Computed values

Within DFT (r2SCAN), 4Hc-TaSe2 (remark: doubtful) is found to have a D(E) averaged from about 0.4 eV below to about 0.4 eV above EF of 0.613 states/eV per atom.
Within DFT (r2SCAN), a neutral C vacancy (site 1 of 5) in Al4HfZrC5 (R3m) (33-atom cell) is found to have a D(E) averaged from about 0.4 eV below to about 0.4 eV above EF of 0.119 states/eV per atom.
Ge substituting for Sb in PdSb2 (Pa-3) (12.5% Ge) was studied in DFT (LDA), where its D(E) averaged from about 0.4 eV below to about 0.4 eV above EF equals 0.401 states/eV per atom.
PbSiGe2 (P3m1, #156) was studied in DFT (r2SCAN), where its D(E) averaged from about 0.4 eV below to about 0.4 eV above EF equals 0.116 states/eV per atom.
C substituting for N (next to 1 Nb and 5 Ti) in Ti3NbN4 (Cmmm) (25% C) was studied in r²SCAN+rVV10, where its D(E) averaged from about 0.4 eV below to about 0.4 eV above EF equals 0.353 states/eV per atom.
Within DFT (r2SCAN), an aluminum-on-cobalt substitution in Co3PdSi4 (R3, #146) (1/12 substitution) is found to have a D(E) averaged from about 0.4 eV below to about 0.4 eV above EF of 0.360 states/eV per atom.
Within DFT (r2SCAN), a nickel-on-ruthenium substitution in RuIr (R-3m, #166) (1/16 substitution) is found to have a D(E) averaged from about 0.4 eV below to about 0.4 eV above EF of 0.926 states/eV per atom.
ZrTa5C6 (P-3m1) was studied in DFT (PBEsol), where its D(E) averaged from about 0.4 eV below to about 0.4 eV above EF equals 0.302 states/eV per atom.
A silicon-on-aluminum substitution in CuAlSe2 (Amm2, #38) (1/9 substitution) was studied in DFT (LDA), where its D(E) averaged from about 0.4 eV below to about 0.4 eV above EF equals 0.205 states/eV per atom.
Within DFT (r2SCAN), W2MoN3 (Amm2) is found to have a D(E) averaged from about 0.4 eV below to about 0.4 eV above EF of 0.524 states/eV per atom.
Within DFT (PBEsol), IrCuAl4 (R-3m, #166) is found to have a D(E) averaged from about 0.4 eV below to about 0.4 eV above EF of 0.360 states/eV per atom.
Within rev-vdW-DF2, TiRuGe (P4/nmm, #129) is found to have a D(E) averaged from about 0.4 eV below to about 0.4 eV above EF of 0.540 states/eV per atom.
C15 CaPd2 (Fd-3m, #227) was studied in DFT (PBEsol), where its D(E) averaged from about 0.4 eV below to about 0.4 eV above EF equals 0.509 states/eV per atom.
Within DFT (PBE), Bi2O2Te (I4/mmm) is found to have a D(E) averaged from about 0.4 eV below to about 0.4 eV above EF of 0.056 states/eV per atom.
Ge substituting for Sb in GaAlPSb (R3m) (25% Ge) was studied in DFT (r2SCAN), where its D(E) averaged from about 0.4 eV below to about 0.4 eV above EF equals 0.138 states/eV per atom.
Within DFT (LDA), KFe2S3 (Cmcm, #63) (remark: doubtful) is found to have a D(E) averaged from about 0.4 eV below to about 0.4 eV above EF of 0.577 states/eV per atom.